Calculated properties

* zinc-blende copper monochloride: PET-MAD-S 1.6+D3(BJ) (machine-learned potential) energy per atom referenced to the I41/amd structure -17.67 meV per atom
* sodium lanthanum disulfide (#141), initial structure: Fdd2: SevenNet-0+D3(BJ) (machine-learned potential) energy per atom referenced to the I41/amd structure 0.000 meV per atom
* CdCu2O4 (#88): LDA energy per atom referenced to the I41/amd structure -106.0 meV per atom
* CoFe (Cmmm): PBE (remark: doubtful: it includes the strain energy of another functional's geometry) energy per atom referenced to the I41/amd structure -65.48 meV per atom